DFT results

RPBE on rescaled rev-vdW-DF2 geometries run on single Hf_Si substitution 4.5 Å below the Si-terminated (10-11) surface of hexagonal MoSi2 (remark: the same calculation in rev-vdW-DF2 missed its lab check on pure metals) finished: substitutional formation energy E_form (Hf supplied by solid hafnium, Si removed to solid silicon) = 1.46 eV
r2SCAN+rVV10 run on XeF2 on a Si(100)-(2×1) slab whose dimers each hold one NH2 and one H, with all NH2 on the same side of the row, coverage 0.85 per nm², intact (remark: at best metastable, as a reacted form is lower in r2SCAN+rVV10) finished: net Bader charge of the adsorbate = -0.04 e, adsorption-induced change in vacuum level, ΔE_vac = -0.05 eV
ωB97M-V/C-PCM//B3LYP-D4 run on oxidation of the Ge–Si bond in GeH3-SiH3 (a cluster model of SiGe) by aqueous H2O2 in the presence of F⁻, 3 further explicit waters, etchant at 1 mol/L, its parts already together, multistep oxidation (remark: this method missed its lab check; the change with temperature is unreliable; ωB97M-V's barriers for Ge and SiGe are far above those from measured etch rates) finished: log10(k_Eyring/s⁻¹) per bond at 80 °C with 1 mol/L pre-associated etchant = -1.6
r²SCAN run on amorphous multicomponent oxide with In, Ga and Zn cations in a mole ratio of 3:1:2, Zn atom (bonded to 4 O; 3.74 Å from the defect) at interstitial H (charge -1; as a hydroxyl; nearest metals Ga at 2.3 Å, Zn at 2.5 Å, In at 2.6 Å, In at 2.8 Å and Zn at 2.8 Å) (remark: such values missed their lab check; a learned potential made the glass; it may ionize in a larger cell; metals trap two of the electrons, and in HSE06 such forms are almost never as stable as charge +1; the sign means little, as η is near 1) finished: C_Q (e²qQ/h) of ⁶⁷Zn = 22.3 MHz, η (EFG) = 0.99
RPBE run on HBr adsorption complex on clean Ni(100), coverage 1.04 per nm², reacted: split into Br (on Ni) and H (on Ni), 1 Br-H bond opened (remark: the same calculation in r2SCAN+rVV10 missed its lab check; other products may be lower) finished: E_ads for reactive adsorption from the gas phase (negative if exothermic) = -1.80 eV
r2SCAN+rVV10 run on amorphous InGaZnO4 surface model (OH coverage = 6.9 nm⁻²), band of the symmetric C-H stretch of CH3 bonded to Al (2 modes per cell) at the reacting site after the step O-H* + AlMe3 → O-AlMe2* + CH4, 1.2 nm² cell (remark: such values missed their lab check in r2SCAN+rVV10; one small patch, and a learned potential made the glass; the product may have lower forms) finished: intensity-weighted harmonic frequency ΣI_iω_i/ΣI_i = 2979 1/cm, anharmonic vibrational frequency in the Morse approximation = 2850 1/cm, harmonic wavenumber with deuterium substituted for hydrogen = 2140 1/cm
HSE06 ΔSCF on r2SCAN geometries run on wurtzite AlN (P63mc), S on N's site next to Sc on Al's site, charge +1, atom: Al with 3 N at 1.85 to 1.86 Å and 1 S at 2.20 Å, 2.2 Å from the defect (remark: such values missed their lab check, which had only other elements) finished: Al 2p core-level shift relative to the perfect crystal = 0.65 eV
DFT-LDA run on Zr-alloyed PbTiO3 perovskite with 4 Zr on the Ti sublattice per 8 formula units, one quasi-random cell, stress-free, space group Cc, pseudocubic axes a ≤ b ≤ c, single domain at 0 K and fixed strain (remark: the same calculation in r2SCAN+rVV10 missed its lab check; seems to include a switch that may be irreversible; the cell is polar, so this may be a frozen ferroelectric's response) finished: differential permittivity along a averaged over fields from −1 to +1 MV/cm = 413, ΔP_a at E = 1 MV/cm (stiffer polarity) = 9.47 μC/cm², energy stored per unit volume at 1 MV/cm along a, in the less easily polarised sense = 4.54 J/cm³, field-induced polarization along a at 1 MV/cm (softer sense) = 63.53 μC/cm², dielectric energy density under 1 MV/cm applied in the more polarizable sense along a = 13.40 J/cm³
transition-state theory on PBEsol run on Zn adatom at a close-packed V(110) step (remark: the same calculation in r2SCAN+rVV10 missed its lab check on barriers; only a scale, as the barrier is under 3 kT) finished: terrace site-to-site jump frequency per path at 100 °C = 7.2e+10 s⁻¹, terrace site-to-site jump frequency per path at 250 °C = 1.7e+11 s⁻¹, terrace site-to-site jump frequency per path at 400 °C = 2.7e+11 s⁻¹
PBEsol on HSE06 geometries run on SiO2/Si0.5Ge0.5(001) strained to Si, interstitial H (charge -1; 2.0 Å into the amorphous SiO2 from the interface; nearest its centre are H at 0.0 Å, Si at 1.5 Å and O at 2.4 Å) in a stack (remark: atoms' shifts narrowly missed their lab check; one small model of the interface; the alloy is an ordered stand-in) finished: defect-induced Si 2p core-level binding-energy shift without final-state effects, for an individual atom 3.4 Å from the defect centre = -0.21 eV, defect-induced O 1s core-level binding-energy shift without final-state effects, for an individual atom 3.5 Å from the defect centre = -0.22 eV, defect-induced Si 2p core-level binding-energy shift without final-state effects, for an individual atom 3.6 Å from the defect centre = -0.27 eV, defect-induced O 1s core-level binding-energy shift without final-state effects, for an individual atom 3.8 Å from the defect centre = -0.17 eV
ωB97M-V/C-PCM//B3LYP-D4 run on aqueous Si-O scission with F⁻ as the etching species (SiF3-OSi(OH)3 cluster for SiO2), 1 further explicit water, etchant at 1 mol/L, associative path (remark: this method missed its lab check; with so few waters the separated reactants lie too high, so the etchant seems too reactive) finished: free energy of the product complex with respect to the isolated reactants at 25 °C = -70.0 kJ/mol
r2SCAN+rVV10//rev-vdW-DF2 run on the reaction SiH3CH3* → SiH2CH3* + H* on Si-terminated C54-TiSi2(111) precovered with 10.3 Cl per nm², 1.36 nm² cell (remark: the same calculation in rev-vdW-DF2 missed its lab check on clean surfaces' barriers; the layer has a lower arrangement that the search missed; the barrier may be too high, as the path starts above the reactants' lowest state; the surface itself rearranges; counts from the reactant's rearranged layer; the top may be too high, as its layer is in a higher form than the reactant's; may include a further rebuilding of the surface; it binds differently on the clean surface; the clean surface's value is doubtful) finished: transition-state energy relative to that on the clean surface, both referenced to the gas phase = 1.80 eV
PBEsol ΔSCF on r2SCAN+rVV10 geometries run on bare (001) surface of monoclinic HfO2, C atom (bonded to 2 F and C, and to O of the surface) of intact adsorbed hexafluorobutadiene, coverage 0.95 per nm² (remark: not checked against measurements; the surface is metastable, as it has a lower form; at best metastable, as a reacted form is lower; a bond of the surface opens; less sure, as electrons probably drifted into a level that the hole pulls down) finished: ΔBE(C 1s) vs. C bonded to 2 F and C in C4F6(g) = 0.50 eV
HSE06 at r2SCAN's lattice run on zinc blende Si0.5Ge0.5 (F-43m, #216), boron-phosphorus pair (BGe–PSi), an ordered alloy, charge 0, C3v symmetry, local vibrational mode: the 3rd highest of 5, 2-fold degenerate, in a phonon gap (remark: its lab check passed, but had no case like this) finished: vibrational wavenumber in the harmonic approximation using a cell with 64 sites and a single k point = 335 1/cm
DD-PBE0 on r2SCAN geometries run on additional lanthanum atom in the amorphous Si4O5N2 matrix, Fermi level at mid-gap (remark: not checked against measurements; a learned potential made the glass) finished: energetically favored charge state = 1 e
harmonic transition-state theory on r2SCAN+rVV10//rev-vdW-DF2 run on reaction Ru(acac)3* → Ru(CH3C(O)CC(CH3)O)(acac)2* + H* on Al-terminated RuAl(100) precovered with 11.2 H per nm², 1.61 nm² cell, acac: acetylacetonate (remark: the same calculation in rev-vdW-DF2 missed its lab check on clean surfaces' barriers; the barrier may be far too high, as the path may not begin at the reactant's lowest pose; may be too fast, as any rise to the separated fragments isn't counted) finished: log10 k_fwd (s⁻¹) at 200 °C = -12.1, log10 k_fwd (s⁻¹) at 300 °C = -8.1, log10 k_fwd (s⁻¹) at 400 °C = -5.3